Crystal & Symmetry & Theory & Remark & Excess enthalpy over a mechanical mixture of C2/m Y5Ga4 and C2/m Y5Ge4 [meV atom⁻¹] \\
\hline
Y5Ga3Ge & Cm, no. 8 & N12 & doubtful: it includes the strain energy of another functional's geometry & -8.726 \\
Y5GaGe3 & Cm & N12 & doubtful: it includes the strain energy of another functional's geometry & -20.25 \\